Simulation summary

Mg3WN4 (Pmn21) | r2SCAN | largest coupling of a longitudinal thickness vibration 10.9 % | largest longitudinal piezoelectric strain coefficient 14.3 pC/N | largest longitudinal piezoelectric stress coefficient 1.32 C/m² | largest transverse coefficient e31,f of a clamped film 1.26 C/m² | largest longitudinal piezoelectric voltage coefficient 127.6 mV m/N | largest harvesting figure e31,f²/ε 16.1 GPa
hexagonal YFeO₃ (P6₃cm, hexagonal) | r²SCAN+U, with HSE06's ε∞ | largest coupling of a longitudinal thickness vibration 0.0 % | largest longitudinal piezoelectric voltage coefficient 2.0 mV m/N | largest harvesting figure e31,f²/ε 0.0 GPa | largest coupling of a shear thickness vibration 0.0 %
w-BN | r2SCAN | largest coupling of a longitudinal thickness vibration 2.1 % | largest longitudinal piezoelectric strain coefficient 1.2 pC/N | largest longitudinal piezoelectric stress coefficient 1.21 C/m² | largest transverse coefficient e31,f of a clamped film 0.73 C/m² | largest longitudinal piezoelectric voltage coefficient 18.1 mV m/N | largest harvesting figure e31,f²/ε 8.9 GPa
monoclinic Li₂HfWN₄ (Pc, monoclinic) | r2SCAN | largest coupling of a longitudinal thickness vibration 23.3 % | largest longitudinal piezoelectric strain coefficient 22.4 pC/N | largest longitudinal piezoelectric stress coefficient 3.05 C/m² | largest transverse coefficient e31,f of a clamped film 1.57 C/m² | largest longitudinal piezoelectric voltage coefficient 95.4 mV m/N | largest harvesting figure e31,f²/ε 15.1 GPa
rhombohedral Na₂SnGeI₃Br₃ (R3, rhombohedral) | r²SCAN+rVV10 | largest coupling of a longitudinal thickness vibration 26.3 % | largest longitudinal piezoelectric strain coefficient 83.9 pC/N | largest longitudinal piezoelectric stress coefficient 1.21 C/m² | largest transverse coefficient e31,f of a clamped film 0.53 C/m² | largest longitudinal piezoelectric voltage coefficient 296.0 mV m/N | largest harvesting figure e31,f²/ε 1.1 GPa
orthorhombic ScAlCTe (Pna2₁, orthorhombic) | r2SCAN | largest coupling of a longitudinal thickness vibration 5.5 % | largest longitudinal piezoelectric strain coefficient 10.8 pC/N | largest longitudinal piezoelectric stress coefficient 1.34 C/m² | largest transverse coefficient e31,f of a clamped film 0.56 C/m² | largest longitudinal piezoelectric voltage coefficient 51.6 mV m/N | largest harvesting figure e31,f²/ε 1.3 GPa
orthorhombic LaGaN₂ (Pna2₁, orthorhombic) | r2SCAN | largest coupling of a longitudinal thickness vibration 2.2 % | largest longitudinal piezoelectric strain coefficient 12.9 pC/N | largest longitudinal piezoelectric stress coefficient 0.94 C/m² | largest transverse coefficient e31,f of a clamped film 1.47 C/m² | largest longitudinal piezoelectric voltage coefficient 58.0 mV m/N | largest harvesting figure e31,f²/ε 10.8 GPa
AlN (Pmn21) | r2SCAN | largest coupling of a longitudinal thickness vibration 1.2 % | largest longitudinal piezoelectric strain coefficient 2.5 pC/N | largest longitudinal piezoelectric stress coefficient 0.56 C/m² | largest transverse coefficient e31,f of a clamped film 0.48 C/m² | largest longitudinal piezoelectric voltage coefficient 30.1 mV m/N | largest harvesting figure e31,f²/ε 2.8 GPa
orthorhombic Mg₂TaN₃ (Cmc2₁, orthorhombic) | r2SCAN | largest coupling of a longitudinal thickness vibration 15.6 % | largest longitudinal piezoelectric strain coefficient 25.0 pC/N | largest longitudinal piezoelectric stress coefficient 1.57 C/m² | largest transverse coefficient e31,f of a clamped film 1.76 C/m² | largest longitudinal piezoelectric voltage coefficient 176.3 mV m/N | largest harvesting figure e31,f²/ε 28.0 GPa
rhombohedral Cu₃Al₁₃O₂₆H₁₀ (R3̄m, rhombohedral) | r2SCAN | largest coupling of a longitudinal thickness vibration 27.4 % | largest longitudinal piezoelectric strain coefficient 23.7 pC/N | largest longitudinal piezoelectric stress coefficient 10.93 C/m² | largest transverse coefficient e31,f of a clamped film 1.43 C/m² | largest longitudinal piezoelectric voltage coefficient 24.4 mV m/N | largest harvesting figure e31,f²/ε 18.6 GPa
monoclinic Zn₂SiO₄ (Pc, monoclinic) | r2SCAN | largest coupling of a longitudinal thickness vibration 6.6 % | largest longitudinal piezoelectric strain coefficient 7.5 pC/N | largest longitudinal piezoelectric stress coefficient 0.77 C/m² | largest transverse coefficient e31,f of a clamped film 0.66 C/m² | largest longitudinal piezoelectric voltage coefficient 114.8 mV m/N | largest harvesting figure e31,f²/ε 7.1 GPa
ZnSiO3 (P21) | r2SCAN | largest coupling of a longitudinal thickness vibration 6.3 % | largest longitudinal piezoelectric strain coefficient 8.0 pC/N | largest longitudinal piezoelectric stress coefficient 0.61 C/m² | largest transverse coefficient e31,f of a clamped film 0.53 C/m² | largest longitudinal piezoelectric voltage coefficient 143.7 mV m/N | largest harvesting figure e31,f²/ε 5.3 GPa
rhombohedral Mg₃Al₃N₅ (R3m, rhombohedral) | r2SCAN | largest coupling of a longitudinal thickness vibration 2.2 % | largest longitudinal piezoelectric strain coefficient 3.6 pC/N | largest longitudinal piezoelectric stress coefficient 0.83 C/m² | largest transverse coefficient e31,f of a clamped film 0.46 C/m² | largest longitudinal piezoelectric voltage coefficient 31.5 mV m/N | largest harvesting figure e31,f²/ε 1.9 GPa
2H-SiC (P63mc) | r2SCAN | largest coupling of a longitudinal thickness vibration 0.2 % | largest longitudinal piezoelectric strain coefficient 0.6 pC/N | largest longitudinal piezoelectric stress coefficient 0.33 C/m² | largest transverse coefficient e31,f of a clamped film 0.16 C/m² | largest longitudinal piezoelectric voltage coefficient 6.4 mV m/N | largest harvesting figure e31,f²/ε 0.3 GPa
rhombohedral LiAl₄O₅(OH)₃ (R3m, rhombohedral) | r2SCAN | largest coupling of a longitudinal thickness vibration 35.3 % | largest longitudinal piezoelectric strain coefficient 20.9 pC/N | largest longitudinal piezoelectric stress coefficient 5.79 C/m² | largest transverse coefficient e31,f of a clamped film 1.24 C/m² | largest longitudinal piezoelectric voltage coefficient 59.2 mV m/N | largest harvesting figure e31,f²/ε 8.0 GPa
KBaTiNbO6 (Pm) | r2SCAN | largest coupling of a longitudinal thickness vibration 51.7 % | largest longitudinal piezoelectric stress coefficient 7.72 C/m² | largest transverse coefficient e31,f of a clamped film 16.98 C/m² | largest longitudinal piezoelectric voltage coefficient 128.3 mV m/N | largest harvesting figure e31,f²/ε 137.3 GPa | hydrostatic piezoelectric coefficient 28.0 pC/N